amorphous In-Zn-O with In:Zn = 5:1, O atom (bonded to 3 In; to 4 In without the defect; 2.80 Å from the defect) at interstitial H (charge -1; as H on metal; nearest metals In at 1.7 Å, In at 2.5 Å, In at 3.1 Å, In at 3.3 Å and In at 3.4 Å); HSE06 on r²SCAN geometries (remark: such values missed their lab check; a learned potential made the glass; usually not the lowest form at this charge; includes a lasting rearrangement of the glass); oxygen-17 quadrupolar coupling C_Q: 2.01 MHz